* monoclinic Ga$_{2}$Se$_{2}$S (Cc): r²SCAN (remark: signs depend on the cell's orientation) electrons' part of the Pockels coefficient (r33) 3.73 pm/V, electrons' part of the Pockels coefficient (r13) -1.29 pm/V, electrons' part of the Pockels coefficient (r51) -1.22 pm/V, electrons' part of the Pockels coefficient (r23) -1.00 pm/V, electrons' part of the Pockels coefficient (r42) -0.96 pm/V, electrons' part of the Pockels coefficient (r11) 0.20 pm/V